DFT results

Calculations on trigonal Cu2P2Zr [P-3m1, #164] with HSEsol yield a net magnetization of 0.00 μB/atom. Calculations on rhombohedral Cl4FeZn [R-3m, #166] with r²SCAN+U+rVV10 (remark: the magnetic order is undecided) yield a net magnetization of 0.67 μB/atom. Calculations on orthorhombic BaK [Cmcm, #63] with DFT (PBE) yield a net magnetization of 0.00 μB/atom. Calculations on cubic Ga3Ir [Pm-3n, #223] with DFT (PBE) yield a net magnetization of 0.00 μB/atom. With DFT (PBE), we obtain for tetragonal CuLi8O10 [P4/mmm, #123] a net magnetization of 0.16 μB/atom. With DFT (PBE), we obtain for CaMnSi [P4/nmm] a net magnetization of 0.00 μB/atom. With DFT (r2SCAN), we obtain for trigonal Br6OsRe [P-31m, #162] a net magnetization of 0.00 μB/atom. Calculations on orthorhombic AuRbTe [Cmcm, #63] with DFT (PBE) yield a net magnetization of 0.00 μB/atom. With DFT (r2SCAN), we obtain for orthorhombic LaTl2 [Imma, #74] a net magnetization of 0.11 μB/atom. Calculations on orthorhombic AlCl8Re [Cmcm, #63] with r²SCAN+rVV10 (remark: the magnetic order is undecided) yield a net magnetization of 0.20 μB/atom. Calculations on triclinic RbSbSe2 [P-1, #2] with r²SCAN+rVV10 yield a net magnetization of 0.00 μB/atom. Calculations on orthorhombic CsFeMgSe3 [Cmcm, #63] with r²SCAN+rVV10 yield a net magnetization of 0.00 μB/atom. Calculations on rhombohedral CN2Yb [R-3m, #166] with r²SCAN+rVV10 yield a net magnetization of 0.00 μB/atom. With DFT (r2SCAN), we obtain for orthorhombic La3Pt4Si4 [Immm, #71] a net magnetization of 0.00 μB/atom. With DFT (r2SCAN), we obtain for monoclinic KNbTe2 [P21/m, #11] a net magnetization of 0.00 μB/atom. With r²SCAN+U, we obtain for orthorhombic uranous oxide (UO2) [Cmc21, #36] (remark: the magnetic order is undecided) a net magnetization of 0.67 μB/atom. With DFT (r2SCAN), we obtain for tetragonal NiP2Rb2 [I4/mmm, #139] a net magnetization of 0.00 μB/atom. Calculations on cubic GaPd [Pm-3m, #221] with DFT (PBE) yield a net magnetization of 0.00 μB/atom. Calculations on La2HfO2N2 [I4/mmm] with DFT (PBE) yield a net magnetization of 0.00 μB/atom. Calculations on orthorhombic Br3InMg [Pnma, #62] with r²SCAN+rVV10 yield a net magnetization of 0.00 μB/atom. With DFT (r2SCAN), we obtain for triclinic LiNiO8Se2 [P-1, #2] a net magnetization of 0.00 μB/atom. With r²SCAN+U, we obtain for monoclinic F6FeMg [C2, #5] (remark: the magnetic order is undecided) a net magnetization of 0.00 μB/atom. Calculations on orthorhombic As4Cs3SnTa [C222, #21] with DFT (r2SCAN) yield a net magnetization of 0.00 μB/atom. With DFT (r2SCAN), we obtain for hexagonal Ba2CdIr [P63/mmc, #194] a net magnetization of 0.00 μB/atom. Calculations on rhombohedral C3CuHgKN3 [R-3m, #166] with r²SCAN+rVV10 yield a net magnetization of 0.00 μB/atom. With DFT (r2SCAN), we obtain for Ta4Rh5Sb5 [I-4] a net magnetization of 0.00 μB/atom. With r²SCAN+rVV10, we obtain for CsYMgTe3 [Cmcm] a net magnetization of 0.00 μB/atom. Calculations on LiMgSn [P-6m2] with DFT (PBE) yield a net magnetization of 0.00 μB/atom. With DFT (r2SCAN), we obtain for RbPt3Hg5 [P6/mmm] a net magnetization of 0.00 μB/atom. With r²SCAN+U, we obtain for CaCr2O4 [Cmcm] a net magnetization of 0.00 μB/atom. With rev-vdW-DF2, we obtain for tetragonal rubidium iodide (RbI) [I4/m, #87] a net magnetization of 0.00 μB/atom. With r²SCAN+rVV10, we obtain for hexagonal LiPoTl [P63mc, #186] a net magnetization of 0.00 μB/atom.